[RPBE on rescaled r2SCAN geometries] Mo3Al (Pm-3n), free-standing 0.93 nm thick (100) film, 7 atomic layers, both faces Al/Mo-terminated, 300 K, current along the less conductive in-plane <100> axis (remark: not checked against measurements): G_ball/W (ΔEF = -0.2 eV) = 7.48 G₀/nm, G_ball/W (ΔEF = -0.1 eV) = 7.81 G₀/nm, G_ball/W (ΔEF = +0.1 eV) = 6.69 G₀/nm, G_ball/W (ΔEF = +0.2 eV) = 7.43 G₀/nm
[r2SCAN with HSE06 band edges] HfO2 (P42/nmc), interstitial Ti (remark: a lower state may be missing; less sure for a partly filled d or f shell; a charge may not be stable; the host's gap may be too narrow): transition level ε(3+/4+) measured from the VBM = 3.48 eV, transition level ε(3+/4+) measured down from the CBM = 2.88 eV, transition level ε(2+/3+) measured from the VBM = 3.69 eV, transition level ε(2+/3+) measured down from the CBM = 2.67 eV
[r2SCAN-D4/SMD//B3LYP-D4] wet-etch step in which aqueous OH⁻ breaks the In-As bond of the InAs cluster model InCl2(H2O)-AsH2, hydrolysis in 1 M etchant with 3 extra explicit solvent waters (remark: this method missed its lab check; includes the metal's uptake of water; the metal may hold too few waters): reactant-complex free energy at 25 °C, referenced to the free reactants = -41.5 kJ/mol, Gibbs energy of the first transition state relative to the separated reactants (3 H transfers, 25 °C) = 58.3 kJ/mol, Gibbs energy of the reaction intermediate referenced to the infinitely separated reactants (bond still intact, nothing newly coordinated to the metal except water, 25 °C) = 8.7 kJ/mol, relative free energy of TS2 at 25 °C (In-As cleavage, separated reactants taken as zero) = 13.0 kJ/mol, ΔG of the product complex vs. separated reactants (25 °C) = 1.4 kJ/mol
[optB88-vdW//rev-vdW-DF2] bromine transfer from adsorbed SiBr2I to the Si-terminated HfSi(210) surface (b < c < a setting) to form adsorbed SiBrI (remark: not checked against measurements): energy change of the surface reaction, each species adsorbed on its own = -0.44 eV
[ωB97X-D3(BJ)] protonolysis reaction InCl3(g) + HI(g) → InCl2I(g) + HCl(g): d(In–I) of the new bond in the first product = 2.58 Å, In–I Mayer bond order in the first product (new bond) = 1.14, charge on In in the first product from Hirshfeld population analysis = 0.58 e, length of the newly formed H–Cl bond in the second product = 1.28 Å, second-product Mayer bond order for the newly created H–Cl bond = 0.99
[ωB97M-V//ωB97X-D3(BJ)] gas-phase dissociative ionization e⁻ + As(tBu)Cl2 → AsCl2⁺ + tBu + 2 e⁻ (remark: not checked against measurements): thermochemical threshold at 0 K = 11.08 eV
[HSE06 on r2SCAN+rVV10 geometries] antipolar orthorhombic (Pbca) ZrO2, clamped to the polar phase's (111) plane at +2% biaxial strain, in its own lowest orientation (remark: not checked against measurements): calculated energy band gap = 5.31 eV
[r2SCAN] ZnInGaO4 (R3m), Ge on Zn's site, ordered model, charge +2: on-site spring constant k_min of germanium in the most compliant direction = 28.0 eV/Å², intermediate principal value of the onsite force-constant tensor Φii of the germanium atom = 35.2 eV/Å², largest eigenvalue of the on-site force-constant matrix of Ge = 35.2 eV/Å²
[RPBE on rescaled rev-vdW-DF2 geometries] inward fluorine diffusion at CoSi2(111) (Si-terminated), most weakly bound F adatom at a coverage of 4.0 atoms/nm² (2 per cell), the rest remaining adsorbed, from its most stable surface site to its most stable subsurface site within 2.58 Å of the surface (remark: not checked against measurements; the thin clean slab is slightly more stable with its upper planes slid): energy barrier for the entire pathway, neglecting zero-point vibrational energy = 4.67 eV
[rev-vdW-DF2//r2SCAN+rVV10] NiAl(110) bearing 1.1 Cl per nm² on the terrace, etch step *AlCl2 + *Cl → AlCl3(g) (the Al is an adatom, and takes Cl from the terrace), surface unit cell of 0.92 nm² (remark: not checked against measurements): reaction energy to the separated products = 1.44 eV, ΔE_rxn (to adsorbed products) = 0.04 eV, reaction energy of the product desorption step = 1.41 eV, ΔEr to the lowest-energy adsorbed product found = -0.22 eV, ΔE_des of the volatile product from its most stable adsorbed configuration located = 1.67 eV
[r2SCAN+rVV10] polar Pca2₁ phase of Hf0.5Zr0.5O2 with 3.12 cat.% Mg and compensating vacancies on 1.56% of O sites, fully relaxed at zero stress, one Zr16Hf15MgO63 special quasirandom structure, uniform switching path that exchanges the polar and spacer layers (remark: this method missed its lab check; another path to the same state is lower; real films switch at far lower fields): intrinsic switching field from the maximum slope of the energy path, forward = 17.6 MV/cm, intrinsic switching field from the maximum slope of the energy path, backward = 14.5 MV/cm
[rev-vdW-DF2] CH3CH(CH3)C(CH3)CH3(ads) → CH3C(CH3)C(CH3)CH3(ads) + H(ads) on the Ru(10-11) surface (remark: not checked against measurements): energy change of the surface reaction, each species adsorbed on its own = -0.64 eV